Simulation summary

a film of SrTl (110) on TiNiSn (110), coincidence cell 2 was studied in r2SCAN+rVV10 (remark: this method failed a lab check: work of separation), where its ideal work of separation (W_sep) equals 1.89 J m⁻².
R-3m Y2C(0001) on Fm-3m La(111) was studied in r2SCAN+rVV10, where its ideal work of separation (W_sep) equals 1.79 J m⁻², its shortest nearest-neighbor distance across the interface equals 3.97 angstrom and its V_CPD equals 0.547 eV.
Within r2SCAN+rVV10, a film of SrBiO₃ (011) on InGa₃N₄ (010) [wurtzite (11-20)] is found to have an ideal work of separation (W_sep) of 1.32 J m⁻², a shortest nearest-neighbor distance across the interface of 1.86 angstrom and an interface dipole of -2.03 eV.
a film of ScS (100) on Bi₂SiO₅ (110) was studied in r2SCAN+rVV10 (remark: this method failed a lab check: work of separation), where its ideal work of separation (W_sep) equals 1.39 J m⁻².
Within r2SCAN+rVV10, a film of Au (111) on Pt₂Ge (112̄1) is found to have an ideal work of separation (W_sep) of 2.27 J m⁻², a shortest nearest-neighbor distance across the interface of 2.57 angstrom and a V_CPD of 0.0878 eV.
Within r2SCAN+rVV10, a film of MgCu₂ (100) on Bi₂Se₃ (0001), coincidence cell 2 (remark: this method failed a lab check: work of separation) is found to have an ideal work of separation (W_sep) of 1.54 J m⁻².
a film of Hf₅Si₃ (101̄0) on cubic TaN (100) was studied in r2SCAN+rVV10, where its ideal work of separation (W_sep) equals 3.54 J m⁻², its shortest nearest-neighbor distance across the interface equals 2.10 angstrom and its V_CPD equals 0.635 eV.
Within r2SCAN+rVV10, P-3m1 TiSe2(0001) on Imma Zn2SnO4(101) [spinel (111)] (remark: this method failed a lab check: work of separation) is found to have an ideal work of separation (W_sep) of 0.671 J m⁻².
a film of Nb₃Ge (111) on Sr₃SnO (111), coincidence cell 3 was studied in r2SCAN+rVV10, where its ideal work of separation (W_sep) equals 2.38 J m⁻², its shortest nearest-neighbor distance across the interface equals 3.03 angstrom and its V_CPD equals 0.998 eV.
a film of BaPd (010) on bcc W (100), coincidence cell 2 was studied in r2SCAN+rVV10, where its ideal work of separation (W_sep) equals 2.09 J m⁻², its shortest nearest-neighbor distance across the interface equals 2.70 angstrom and its V_CPD equals -2.29 eV.
a film of Pb₂ZrTiO₆ (100) [perovskite (110)] on CuInSe₂ (110) was studied in r2SCAN+rVV10, where its ideal work of separation (W_sep) equals 0.790 J m⁻², its shortest nearest-neighbor distance across the interface equals 1.98 angstrom and its interface dipole equals -1.60 eV.
Within r2SCAN+rVV10, a film of cubic GaN (100) on tetragonal GeO₂ (100) is found to have an ideal work of separation (W_sep) of 3.12 J m⁻², a shortest nearest-neighbor distance across the interface of 1.81 angstrom and an interface dipole of 0.861 eV.
a film of LaSb (100) on Co₂AlSi₂ (0001) was studied in r2SCAN+rVV10, where its ideal work of separation (W_sep) equals 1.43 J m⁻², its shortest nearest-neighbor distance across the interface equals 2.69 angstrom and its V_CPD equals -1.18 eV.
Within r2SCAN+rVV10, F-43m ZnSe(100) on P63/mmc MoSe2(0001), fit 2 is found to have an ideal work of separation (W_sep) of 0.323 J m⁻², a shortest nearest-neighbor distance across the interface of 2.87 angstrom and an interface dipole of 0.423 eV.
Within r2SCAN+rVV10, a film of cubic CdS (110) on SnS (100) is found to have an ideal work of separation (W_sep) of 0.319 J m⁻², a shortest nearest-neighbor distance across the interface of 3.10 angstrom and an interface dipole of 0.667 eV.
Within r2SCAN+rVV10, a film of Al₂Ge₂O₇ (110) on InP (110) is found to have an ideal work of separation (W_sep) of 1.11 J m⁻², a shortest nearest-neighbor distance across the interface of 1.60 angstrom and an interface dipole of 0.467 eV.